crystal; case; method; remark; H-N distance at the transition state (a bond that the reaction forms) [Å]; O-Hf distance at the transition state (a bond that the reaction forms) [Å]; O-H distance at the transition state (a bond that the reaction breaks) [Å]; N-Hf distance at the transition state (a bond that the reaction breaks, shorter of two) [Å]; N-Hf distance at the transition state (a bond that the reaction breaks, longer of two) [Å]; lower bound on the transition state's imaginary frequency [cm-1]
non-crystalline HfO₂ with 6.7 surface OH groups per square nanometer; "reaction C4H10N* + H2O → BuNH2 + OH* at a full inhibitor layer of butylamine (bound by BuNH2 + OH* → C4H10N* + H2O; 4.2 per nm²), 1.19 nm² cell"; r2SCAN+rVV10; "an unconfirmed saddle; one patch of a glass that a learned potential made"; 1.61; 2.37; 1.02; 2.26; 2.65; 46